Simulation summary

Calculations on tetragonal AlTiSbO6(110) surface (P42nm, tetragonal) with r²SCAN yield an ionization potential of 7.85 eV.
Calculations on D022-TiGa3(112) surface (I4/mmm, tetragonal) with r²SCAN yield a work function φ of 4.14 eV.
With r²SCAN, we obtain for MgAl2SnP4 (I-4) (temperature: 300, grain: 20) a lattice thermal conductivity along the most conductive direction at 300 K (BTE, r2SCAN) of 25.97 W/mK, a Tr(κ_L)/3 of the isotopically pure material at 300 K (BTE, r2SCAN functional) of 26.27 W/mK, a relative weight of four-phonon processes in the scattering of heat-conducting phonons at 300 K (r2SCAN Boltzmann transport) of 5.2 %, a Λ_50 at 300 K (phonon BTE, r2SCAN) of 276.1 nm, a lattice thermal conductivity κ_a at 300 K from r2SCAN BTE calculations of 25.97 W/mK and a b-axis κ_l at T = 300 K obtained by solving the BTE with the r²SCAN functional of 25.97 W/mK.
Calculations on orthorhombic lanthanum indium nitride (La2InN3) (Pnma, orthorhombic) with r²SCAN yield an E_form of -1.06 eV atom⁻¹.